With ωB97X-D3(BJ), we obtain for gaseous BCl2(iPr-amd)⁺ (doublet, cation of: dichloro(N,N'-diisopropylacetamidinato)borane) a B-Cl distance (center to ligand) of 1.779 Å, a B-N distance (center to ligand) of 1.620 Å, a Cl-B-Cl angle of 119 degrees, a smallest Cl-B-N angle of 112 degrees, a largest Cl-B-N angle of 114 degrees and a N-B-N angle of 78 degrees.
Calculations on the entrance-channel complex of the gas-phase BCl2OH + H2O → BCl(OH)2 + HCl protolysis (singlet) with ωB97X-D3(BJ) yield a B-Cl distance (bond that the reaction breaks) of 1.78 Å, a B-Cl Mayer bond order (bond that the reaction breaks) of 1.18, a H-O distance (bond that the reaction breaks) of 0.97 Å, a H-O Mayer bond order (bond that the reaction breaks) of 0.98, a B-O distance (bond that the reaction forms) of 3.40 Å and a B-O Mayer bond order (bond that the reaction forms) of 0.00.
With ωB97X-D3(BJ), we obtain for the exit-channel complex of the gas-phase BHCl2 + AlH3 → BH2Cl + AlH2Cl ligand exchange (singlet) a B-Cl distance (bond that the reaction breaks) of 3.76 Å, a B-Cl Mayer bond order (bond that the reaction breaks) of 0.00, a Al-H distance (bond that the reaction breaks) of 3.19 Å, a Al-H Mayer bond order (bond that the reaction breaks) of 0.00, a B-H distance (bond that the reaction forms) of 1.19 Å and a B-H Mayer bond order (bond that the reaction forms) of 0.99.
Calculations on the exit-channel complex of the gas-phase SnCl2 + BBr3 → SnBrCl + BBr2Cl ligand exchange (singlet) with ωB97X-D3(BJ) yield a B-Cl distance (bond that the reaction forms) of 1.80 Å and a B-Cl Mayer bond order (bond that the reaction forms) of 1.24.